| Compound | Space group | Functional | Remark | Result |
|---|---|---|---|---|
| orthorhombic TiGe | Pnma | DFT-r2SCAN | the crystal is unstable | energy liberated on incorporation of H2 0.38 eV per molecule |
| cubic ScNi | Pm-3m | DFT-r2SCAN | - | energy liberated on incorporation of H2 1.85 eV per molecule; H2 uptake by weight in the first reaction step 0.97 % |
| hexagonal La3RuPb | P63/mmc | DFT-r2SCAN | - | energy liberated on incorporation of H2 1.63 eV per molecule; H2 uptake by weight in the first reaction step 0.56 % |
| tetragonal TiSi | I41/amd | DFT-r2SCAN | the crystal is unstable | energy liberated on incorporation of H2 0.15 eV per molecule |